Crystal	Space group	System	Functional	Result
NaAlW2O8	P-3m1	-	PBEsol0	calculated smallest direct gap 7.013 eV; median ħω of optical transitions 11.01 eV
Sn2LaTaO6	R-3	-	hybrid DFT (HSE06)	calculated smallest direct gap 3.672 eV; median ħω of optical transitions 7.558 eV
cubic LiLuNiSn	#216	-	hybrid DFT (HSE06)	calculated smallest direct gap 1.071 eV; hole effective mass (harmonic mean over directions) 0.213 mₑ
rhombohedral MgZn4Se2Te3	#160	+1% uniaxial strain along [11-20]	hybrid DFT (HSE06)	calculated smallest direct gap 1.566 eV
rorisite (CaFCl)	-	+2.4% biaxial strain in the (001) plane, other dimensions held	GW (G₀W₀@LDA)	calculated smallest direct gap 8.611 eV
Te2I	C2/m	-	HSEsol	calculated smallest direct gap 1.037 eV
rhombohedral GaBPAs	#160	+2.4% biaxial strain in the (0001) plane	GLLB-SC	calculated smallest direct gap 1.364 eV
monoclinic CaOF	#12	-	hybrid DFT (HSE06)	calculated smallest direct gap 6.319 eV